Rh (space group Fm3̄m), (11 9 1̄) free surface, non-reconstructed, misoriented from the (110) plane by r²SCAN+rVV10 on rescaled PBEsol geometries (remark: not checked against measurements; run without spin, though a magnetic state lies lower) -> work function 4.6 eV
clean m-HfO₂(1̄11), reaction NH3 → NH2* + H* (dissociative adsorption), 1.31 nm² supercell by r²SCAN+rVV10 (remark: charges from the smooth valence density) -> total Bader charge of the atoms that came from the gas (at the transition state) 0.04 e, total Bader charge of the atoms that came from the gas (with the products adsorbed) 0.06 e
complex of one oxygen vacancy and 2 fluorine atoms near the interface of amorphous Al₂O₃ on single-layer MoS₂, at a depth of 1.5 Å in amorphous Al₂O₃ from interface 1 by HSE06+D3(BJ) (remark: one site in one model; shallow levels aren't counted) -> stable charge across the gap of monolayer MoS2 0.00 e
monoclinic ZrO2 (space group P21/c), Bi on Zr's site, net spin 0 μB at charge +1 and 1 μB at charge 0 by HISS (remark: one charge is never the lowest (negative U); such barriers missed their lab check, and real ones can be far lower) -> Marcus capture barrier (electron capture at charge +1) 0.96 eV
Al₃V (space group I4/mmm), D0₂₂, (001)[010] shear, other stress components relaxed by DFT-r2SCAN -> volume change (at 1.4% shear strain) 0.0 %, volume change (at 3.5% shear strain) 0.1 %, volume change (at 7% shear strain) 0.5 %, volume change (at 10.5% shear strain) 1.1 %, volume change (at 14% shear strain) 1.8 %, volume change (at 17.5% shear strain) 2.8 %
(101)-oriented alpha-cristobalite SiO₂ with 4.9 Q3 Si-OH surface sites per nm², band of the Hf-O stretch of O bonded to Hf and O (mixed with the bend of OH bonded to Hf and Si; 2 modes per cell) at the reacting site after the step O-HfCl3* + H2O2 → O-HfCl2(OOH)* + HCl (earlier: HfCl4 binds at O-H and loses Cl as HCl), cell area 1.6 nm² by HSE06-D3(BJ) (remark: not checked against measurements; the product may have lower forms; less sure, as it couples to atoms that were held) -> infrared intensity (per cell, field normal to the surface) 4.3 km/mol
amorphous In-Ga-Zn oxide (In:Ga:Zn = 2:3:1), O atom (bonded to 1 In and 2 Ga; 2.79 Å from the defect) at interstitial H (charge -1; as H on metal; nearest metals In at 1.9 Å, In at 1.9 Å, In at 2.8 Å, Ga at 3.0 Å and Ga at 3.1 Å) by HSE06 on r²SCAN geometries (remark: such values missed their lab check; a learned potential made the glass; usually not the lowest form at this charge; includes a lasting rearrangement of the glass) -> quadrupole coupling C_Q of ¹⁷O 5.75 MHz
amorphous Ga-Zn mixed oxide with a molar Ga-to-Zn ratio of 5:1, O atom (bonded to 3 Ga; 2.90 Å from the defect) at interstitial H (charge +1; as a hydroxyl; nearest metals Ga at 2.4 Å, Ga at 2.5 Å, Ga at 2.7 Å, Ga at 3.1 Å and Ga at 3.4 Å) by HSE06 on r²SCAN geometries (remark: such values missed their lab check; a learned potential made the glass; includes a lasting rearrangement of the glass) -> quadrupole coupling C_Q of ¹⁷O 5.52 MHz
interstitially incorporated Ru in amorphous CaMgSi₂O₆, averaged over cells with only the lowest-energy site of each counted by HSE06 on r²SCAN geometries (remark: not checked against measurements; a learned potential made the glass) -> transition level above valence band (+4/+3) 1.02 eV, transition level above valence band (+3/+2) 2.13 eV, transition level above valence band (+2/0) 3.71 eV, transition level above valence band (0/-1) 4.09 eV
NbB₂ (space group P6/mmm), H at a vacancy trap on the B sublattice, H adjacent to 1 B by DFT-r2SCAN (remark: not checked against measurements; the real crystal is probably full of vacancies, unlike this ideal one) -> binding energy of interstitial H to the vacancy (positive if they attract, without zero-point energy) 1.55 eV, binding energy of interstitial H to the vacancy (positive if they attract, with zero-point energy) 1.57 eV
ZnGaInO₄ (space group P2/m), W_In, Ga and Zn ordered in rows, charge +1, spin 1, on the In site with 6 O at a mean 2.19 Å, about C2h symmetry, nucleus: Zn with 4 O at 1.96 to 2.04 Å, 3.55 Å from the atom with the most spin, mean of 4 alike by DFT-HSE06 (remark: sensitive to the k-mesh; the isotropic part lacks core polarization) -> isotropic ⁶⁷Zn hyperfine coupling a 2.86 MHz, axial ⁶⁷Zn hyperfine coupling b (A∥ = a + 2b) 0.17 MHz
amorphous mixed oxide of indium, gallium and zinc in the atomic proportions 2:1:1, Zn atom (bonded to 4 O; 3.75 Å from the defect) at interstitial H (charge +1; as a hydroxyl; nearest metals Ga at 2.4 Å, Ga at 2.6 Å, Ga at 2.8 Å, In at 3.1 Å and Zn at 3.1 Å) by DFT-r2SCAN (remark: not checked against measurements; a learned potential made the glass; without the cell's charged background, about 0.2 eV higher per unit of positive charge; with the core hole its sign may differ) -> initial-state Zn 1s binding-energy shift (relative to its element's mean in the defect-free film) -0.25 eV, initial-state Zn 1s binding-energy shift (relative to the same atom without the defect) -0.02 eV